Computed values

According to HSE06 on r²SCAN geometries, an O atom (bonded to 2 In and 1 Ga; 3.00 Å from the defect) at an O vacancy holding one H (charge +1; as H on metal; the missing O was bonded to 2 In and 2 Zn; nearest metals Zn at 1.9 Å, In at 2.0 Å, Zn at 2.3 Å, In at 2.4 Å and Ga at 3.4 Å) in amorphous InGaZnO₄ quenched at 3 K/ps (remark: such values missed their lab check; a learned potential made the glass) has a ¹⁷O C_Q of 5.78 MHz.
According to r²SCAN on HSE06 geometries, a defect pair of La at the Al position and C at the Al position (LaAl–CAl) in α-Al₂O₃ in No. 167 (charge -2, spin 1/2, about C1 symmetry, nucleus: O with 4 Al at 1.84 to 1.99 Å, 2.37 Å from the atom with the most spin) (remark: in a test radical the isotropic part was over 25% off the all-electron value) has a ¹⁷O isotropic hyperfine coupling constant of -26.0 MHz and an axial component of the ¹⁷O hyperfine tensor, (A∥ − A_iso)/2 of -6.37 MHz.
According to r²SCAN+rVV10, the etch step *PH2 + *PH → *P + PH3(g) (PH3 forming from PH2 and a neighbouring PH; once the site has reacted with 3 HCl) on bare InP(110) (1.47 nm² cell) (remark: not checked against measurements; a better way to the gas may need less; the reference surface relaxed to a lower form) has an energy change on desorption of the gaseous product of 1.21 eV.
According to HSE, Ga on Mg's site next to N on O's site in MgO in Fm-3m (charge +1, spin 1/2, about C2v symmetry, nucleus: Mg with 5 O at 2.04 to 2.13 Å and 1 N at 2.17 Å, 2.17 Å from the atom with the most spin, mean of 4 alike) has a net spin within the atom's Voronoi cell of 0.015 electrons, a spin-up minus spin-down p occupation in the atom's PAW sphere of 0.003 electrons and a Nd↑ − Nd↓ in the atom's PAW sphere of 0.002 electrons.
According to PBEsol ΔSCF on r²SCAN+rVV10 geometries, an N atom (bonded to 2 C and Si, and to Ti of the surface) of intact adsorbed trimethyl(pyrrolidino)silane on hydroxylated anatase TiO2(001), with 4.7 terminal OH per nm² (coverage 0.78 per nm²) (remark: not checked against measurements; the real surface's full reconstruction is left out; at best metastable, as a reacted form is lower) has a core-level N 1s binding-energy shift (relative to N bonded to 2 C and Si in gaseous SiMe3(NC4H8)) of 0.48 eV.
At the r²SCAN+rVV10 level, a surface Ti atom (bonded to 8 Si, and to F of the adsorbate; 0.1 Å above the adsorbate-free surface's top heavy atom) beside reacted CF2 (split into CF (on Si and Ti) and F (on Ti)) on bare C54-TiSi2(001) (coverage 0.64 per nm²) (remark: the thin slab distorts; the surface is metastable, as it has a lower form; other products may be lower) shows a smallest bonded Ti–Si distance of 2.68 Å, a distance from Ti to its farthest bonded Si neighbor of 2.96 Å and a distance from surface Ti to the bonded F atom of the adsorbate of 1.80 Å.
According to optB88-vdW//rev-vdW-DF2, the reaction Si₃H₈* → SiH₃SiH₂* + SiH₃* on Si-terminated NiSi₂(111) precovered with 1.7 PF₃ per nm² (periodic surface cell of 1.15 square nanometres) (remark: not checked against measurements; an adsorbed state may be short-lived) has an energy of reaction with all species adsorbed separately of -1.10 eV.
According to ωB97X-D3(BJ), gaseous NbF5(PMe3) (name: pentafluoro(trimethylphosphine)niobium) has a ZPE correction of 3.452 eV.
According to r²SCAN on HSE06 geometries, Si on Hf's site next to interstitial O in HfO2 in Pca21 (charge +1, spin 1/2, about C1 symmetry, nucleus: Hf with 7 O at 2.02 to 2.26 Å, 3.11 Å from the atom with the most spin) (remark: the electron may be partly the host's own; the isotropic part lacks core polarization) has a ¹⁷⁷Hf isotropic hyperfine parameter a_iso of 15.1 MHz and an axial part (A∥ − A_iso)/2 of the ¹⁷⁷Hf hyperfine tensor of 4.45 MHz.
According to r²SCAN on HSE06 geometries, a defect pair of Sn at the Si position and Sn at the Si position (SnSi–SnSi) in quartz (SiO₂) in No. 154 (charge -1, spin 1/2, about C1 symmetry, nucleus: Sn with 4 O at 1.94 to 2.03 Å, part of the defect, 2.03 Å from the atom with the most spin) (remark: a lower, rearranged state exists) has a net spin within the atom's Voronoi cell of 0.232 electrons.
At the r²SCAN+rVV10 level, the reaction Si-CH3 + HBr → Si-Br + CH4 of one molecule with one Si-CH3 bond in amorphous hydrogenated silicon carbide (a-SiC:H) containing 42 at.% hydrogen (Si₄₀C₄₄H₆₀ model) (at one 1.89 Å bond picked for a low product, with the attacked Si bonded to 4 C, and the leaving C to 3 H and 1 Si at angles of 104°, 109° and 122° to the bond, at the transition state) (remark: the glass is a bond-switching model; the highest of 2 saddles; a higher saddle may lie on the way) shows an imaginary vibrational frequency with the remaining glass atoms frozen of 605 cm⁻¹, a Si···C separation of the attacked centre and the leaving atom of 2.12 Å, a d(Si–Br) between the attacked atom and the Br from the molecule of 3.81 Å, a Br(molecule)–H(transferred) distance of 1.83 Å and a distance between the leaving-group carbon and the transferring hydrogen of 1.28 Å.
According to r²SCAN with HSE06 band edges, P at the O position (PO) in cubic Dy₂O₃ (remark: a further charge may be stable; this method missed its lab check) has a highest stable charge state of 7 e.
At the r²SCAN-D4//rev-vdW-DF2 level, solid Sc(thd)3 (ordered representation of a disordered molecular crystal, in space group C2/c, primitive cell containing 4 formula units) (remark: the same calculation in rev-vdW-DF2 missed its lab check on differences between like compounds) shows a ΔE_sub (static, no vibrations) of 139.1 kJ mol⁻¹, a molar enthalpy of sublimation at T = 298 K of 136.6 kJ mol⁻¹ and a D4 dispersion correction to the static sublimation energy of 103.3 kJ mol⁻¹.
According to LC-ωPBE-D3(BJ)/SMD//B3LYP-D4, the aqueous Si(OH)₂F-OSiH₃ + H₃PO₄ reaction (Si–O cleavage, SiO₂ cluster model) (1 M etchant, 6 more waters treated explicitly, associative channel) (remark: this method missed its lab check) has a G_rel of the product complex (25 °C, reference: infinitely separated reactants) of 31.8 kJ mol⁻¹.
At the PBEsol ΔSCF on r²SCAN+rVV10 geometries level, an F atom (in F4W; bonded to W; F-W 1.84 Å; one of 2 alike) of the adsorbed product of the step WF5* → WF4* + F* (earlier: WF6 dissociates at its bond to F) on bare Ge(100), with buckled dimers (p(2×2)) (coverage 0.78 per nm²) (remark: not checked against measurements; the product may have lower forms; less sure, as electrons probably drifted into a level that the hole pulls down) shows a chemical shift ΔEb of the fluorine 1s binding energy relative to fluorine bonded to tungsten in WF₆ vapour of -3.78 eV.
According to HSE, a defect pair of Si at the B position and Mg at the B position (SiB–MgB) in zinc-blende BN (charge +1, spin 1/2, about Cs symmetry, nucleus: B with 4 N at 1.53 to 1.56 Å, 1.53 Å from the atom with the most spin, mean of 2 alike) (remark: in a test radical the isotropic part was over 25% off the all-electron value) has a principal ¹¹B hyperfine coupling constant of smallest magnitude of -15.8 MHz, a ¹¹B principal hyperfine component A2 (intermediate in magnitude) of -19.3 MHz, a largest-magnitude principal value of the ¹¹B hyperfine tensor of -22.5 MHz and a core polarisation term of the ¹¹B isotropic HFCC of 1.12 MHz.
At the DD-r²SCAN level, a defect pair of Mg at the Si position and Ge at the Si position (MgSi–GeSi) in 4H-SiC (at the h site of Si and the k site of Si, spin moment 3 μB in charge state +1 and 2 μB in charge state 0) (remark: the pair isn't bound at some charges; such values missed their lab check) shows a photoluminescence linewidth at 0 K for recombination of a conduction-band electron with the defect in charge state +1 of 0.36 eV.
According to r²SCAN+rVV10, one Ca atom on free-standing monolayer 1H-MoS2 with O in place of both S atoms of one column (remark: not checked against measurements; assumes that the spin changes freely) has an energy barrier for passing through the monolayer from the landing site of 5.79 eV.
According to rev-vdW-DF2, Si(CH₃)₃(N(C(CH₃)(NCH₃))(CH₃))(ads) → Si(CH₃)₂(N(C(CH₃)(NCH₃))(CH₃))(ads) + CH₃(ads) on Ni(111) (remark: not checked against measurements) has an energy of reaction with all species adsorbed separately of -0.81 eV.
According to r²SCAN, an extra C atom in amorphous Ta75Si25 (in one cell, at the highest saddle of the easiest endless path, with nearby atoms Si 2.02, Ta 2.05, Ta 2.06, Ta 2.13, Ta 2.45 Å away, without zero-point energy) (remark: not checked against measurements; for H in metallic glasses such barriers are mostly above the measured ones; a learned potential made the glass) has a Q_perm per atom, from diamond of 0.69 eV and an activation energy of the diffusion coefficient of 2.55 eV.
At the r²SCAN level, interfacial Al at coincident Cu(111)/W(110) (in place of copper at 3.1 Å from the interface, solute coverage of one atom per 1.11 nm², 10 surface cells matched to 8, twisted by 5.3°, tungsten under -0.3% and -2.3% strain) (remark: not checked against measurements; an idealized interface, with no sites tried inside the W) shows an E_seg relative to a substitutional site in bulk Cu (negative if bound) of -0.08 eV.
At the PBEsol on r²SCAN geometries level, a recoiling Sb atom in GaSb in No. 216 (PKA bonded to 4 Ga, 144-atom supercell, T = 0 K, recoil about 3° off [100] and 52° from the direction to a bonded neighbor, impact parameter 2.0 Å with the Ga atom 4.7 Å ahead, single trajectory at a PKA energy of 13.1 eV) (remark: not checked against measurements) shows a maximum potential energy along the trajectory relative to the perfect crystal of 9.27 eV.
At the r²SCAN with half a core hole level, an O atom (neighbours Ga at 1.86 Å (which has 4 O), In at 2.09 Å (5 O), In at 2.13 Å (5 O)) in amorphous phase of In-Ga-Zn-O with 3:1:2 cation stoichiometry (undefected host, quenched structure no. 5, broadening width 1 eV, energies corrected to reproduce the experimental peak in ZnO) (remark: not checked against measurements; a learned potential made the glass) shows a peak absorption cross section at the oxygen K edge (1st peak out of 3) of 1.15 Mb, an O K-edge absorption cross section at the 2nd of 3 peaks of 0.94 Mb and an O K-edge XANES peak cross-section (peak 3 of 3) of 0.78 Mb.
According to DD-r²SCAN, a defect pair of a N vacancy and Ti at the Si position (VN–TiSi) in beta-Si₃N₄ in No. 176 (N site type: 3 × Si at mean 1.73 Å, spin polarization 0 μB at q = +1 and 1 μB at q = 0) (remark: such values missed their lab check) has a relaxation energy in charge state +1, from the equilibrium geometry of charge state 0 of 0.82 eV, a Huang–Rhys factor in charge state +1, starting from the geometry of charge state 0 of 14, an effective vibrational quantum ħΩ at charge +1 along the generalized coordinate Q between charge states +1 and 0 of 50 meV, a relaxation energy in charge state 0, from the equilibrium geometry of charge state +1 of 0.82 eV, a Huang–Rhys factor in charge state 0, starting from the geometry of charge state +1 of 14 and an effective vibrational quantum ħΩ at charge 0 along the generalized coordinate Q between charge states +1 and 0 of 51 meV.
At the r²SCAN+rVV10 level, Si-doped t-Hf₀.₂₅Zr₀.₇₅O₂ (P42/nmc, 6.25% Si on cation sites) (zero pressure, one Zr₂₃Hf₇Si₂O₆₄ SQS) (remark: this method missed its lab check; a more distorted form of the stress-free polar phase is lower) shows a total energy relative to the ferroelectric orthorhombic phase (Pca21) of -35.7 meV per formula unit.
At the PBE0-D3(BJ)//ωB97X-D3(BJ) level, the gas-phase protolysis Rh(EtCp)(chd) + N2H4 → Rh(NH2NH)(chd) + EtCpH (EtCpH: 1-ethylcyclopentadiene, chd: 1,3-cyclohexadiene) (remark: the same calculation in ωB97M-V missed its lab check on activation energies) shows a ΔH‡ (298 K, singlet path, vs. separated reactants) of 148.6 kJ mol⁻¹.
At the r²SCAN level, Al on In's site next to W on In's site in bixbyite In2O3 in Ia-3 (charge +3, on the In site with 6 O at 2.13 to 2.23 Å) (remark: such values missed their lab check) shows an initial-state O 1s core-level binding energy shift relative to the pristine crystal for an atom 2.9 Å from the defect center (higher value of 2 inequivalent site types at that distance) of 1.93 eV, an initial-state ΔBE(O 1s) vs. defect-free crystal (single atom at r = 3.2 Å from defect center) of 0.67 eV, an initial-state ΔBE(O 1s) vs. defect-free crystal (single atom at r = 3.5 Å from defect center) of 1.84 eV and an initial-state ΔBE(O 1s) vs. defect-free crystal (single atom at r = 3.6 Å from defect center) of 0.72 eV.
According to r²SCAN+rVV10 with spin–orbit coupling, paired Nb_Mo and C_S substitutionals at adjacent sites in free-standing monolayer 2H-MoS₂ (remark: such values missed their lab check) has a (−1/−2) defect level above the top of the valence band of 2.24 eV, a (−1/−2) defect level below the bottom of the conduction band of -0.51 eV and a charge-state transition energy E(-1/-2) on the absolute vacuum scale of -3.88 eV.
At the ωB97M-V//ωB97X-D3(BJ) level, the protolytic elimination of CH₃OH from Nb(CH₃O)₅ + HCl to form Nb(CH₃O)₄Cl in the gas phase (remark: this method missed its lab check on transition metals' reaction enthalpies) shows a reaction enthalpy ΔHr (298 K) of -33.2 kJ mol⁻¹, a Gibbs free energy of the products relative to the reactants at 100 °C and 1 bar of -37.7 kJ mol⁻¹, a Gibbs free energy of the products relative to the reactants at 200 °C and 1 bar of -39.1 kJ mol⁻¹, a Gibbs free energy of the products relative to the reactants at 300 °C and 1 bar of -40.4 kJ mol⁻¹ and a Gibbs free energy of the products relative to the reactants at 400 °C and 1 bar of -41.7 kJ mol⁻¹.
According to r²SCAN+rVV10, vacancy-compensated Gd-doped Pca2₁ ZrO₂, Gd on 12.5% of cation sites and vacancies on 3.12% of O sites (in-plane lattice fixed to the polar phase's (111) plane at 0% biaxial strain, most stable orientation of this phase, one Zr₂₈Gd₄O₆₂ special quasirandom structure) (remark: not checked against measurements) has a min(apc, bpc, cpc) of 5.115 Å, a middle pseudocubic lattice parameter of 5.174 Å and a longest edge of the pseudocubic cell of 5.290 Å.
According to r²SCAN on HSE06 geometries, a defect pair of Y at the Zr position and N at the O position (YZr–NO) in monoclinic ZrO₂ in No. 14 (charge +3, spin 1/2, on the O site with 3 Zr at a mean 2.09 Å, about C1 symmetry, nucleus: N with 2 O at 1.34 to 1.36 Å and 2 Zr at 2.42 to 2.62 Å, part of the defect and with the most spin) (remark: in a test radical the isotropic part was over 25% off the all-electron value) has an isotropic part of the nitrogen-14 hyperfine tensor of 56.5 MHz and a ¹⁴N anisotropic hyperfine constant b (A∥ = a + 2b) of 40.0 MHz.
According to HSE, Nb at the Zn position (NbZn) in ZnTe in No. 216 (Δμi = 0 for all elements, relative to the elemental phases) (remark: a hybrid suits this metal reservoir poorly; not checked against measurements) has a midgap formation energy of 2.27 eV, a q minimizing the formation energy E_f(q) at EF = Eg/2 above the VBM of 1 e, a formation energy E_f of the defect with charge +1 for a Fermi level at the top of the valence band of 1.11 eV, a formation energy E_f of the defect with charge 0 for a Fermi level at the top of the valence band of 2.51 eV and a formation energy E_f of the defect with charge -2 for a Fermi level at the top of the valence band of 6.99 eV.